DFT results

clean W(110), reaction MoF6 → MoF6* (between the inhibitors) at a full inhibitor layer of ethanol (bound by EtOH → C2H5O* + ½ H2; 6.7 per nm²), 1.48 nm² supercell, gas pressure 10 Pa | transition-state theory on optB88-vdW//r2SCAN+rVV10 (remark: not checked against measurements; from a constrained structure, not a true saddle; the adsorbed precursor is ionized, so this holds only at about one per cell; the top may be a constrained point on the way into the layer; with estimated vibrations) | log10 of the rate constant of the reaction from the adsorbed state in s⁻¹ (400 °C): 5.9
amorphous InGaZnO4 surface bearing 6.9 OH groups per nm², reaction Hf(OtBu)4 → Hf(OtBu)3* + OtBu* (with one of the surface's OH pulled off it and onto the Hf in the product's settled form; Hf(OtBu)4 = tetrakis(tert-butoxo)hafnium), 2.33 nm² supercell, gas pressure 10 Pa | transition-state theory on HSE06-D3(BJ)//r2SCAN+rVV10 (remark: r2SCAN+rVV10 missed its lab check on sticking probabilities; a lower path may exist; includes a rearrangement of the surface; one patch of a glass that a learned potential made; the adsorbed molecule has a nearly broken bond; the slab has a lower form; with estimated vibrations) | log10 of the rate constant of the reaction from the adsorbed state in s⁻¹ (250 °C): -3.1
clean Ru(0001), reaction Ru(tmm)(CO)3 → Ru(tmm)(CO)2* + CO* (Ru(tmm)(CO)3 = tricarbonyl(trimethylenemethane)ruthenium) at a full inhibitor layer of 1-hexene (bound by BuCHCH2 → C6H11* + ½ H2; 4.4 per nm²), less one molecule per cell,, 1.57 nm² supercell, gas pressure 10 Pa | transition-state theory on optB88-vdW//r2SCAN+rVV10 (remark: not checked against measurements; from a constrained structure, not a true saddle; other bonds change too; the inhibitors move aside, over an unknown barrier; the top may be a constrained point on the way into the layer; the top may be too high; with estimated vibrations) | log10 of the rate constant of the reaction from the adsorbed state in s⁻¹ (250 °C): -7.6
hydroxylated rutile SnO2(110) carrying 4.7 terminal OH per nm² and 4.7 bridging OH per nm², reaction O-[C3H9Si]* + Hf(NMe2)4 → O-Hf(NMe2)3* + [C3H9Si]NMe2 (Hf(NMe2)4 = tetrakis(dimethylamido)hafnium) at a full inhibitor layer of (dimethylamino)trimethylsilane (bound by SiMe3(NMe2) + H* → SiC3H9* + C2H7N; 2.3 per nm²), less one molecule per cell,, 1.29 nm² supercell, gas pressure 10 Pa | transition-state theory on optB88-vdW//r2SCAN+rVV10 (remark: not checked against measurements; from a constrained structure, not a true saddle; other bonds change too; sensitive to the slab's thickness; with estimated vibrations) | log10 of the rate constant of the reaction from the adsorbed state in s⁻¹ (250 °C): -19.5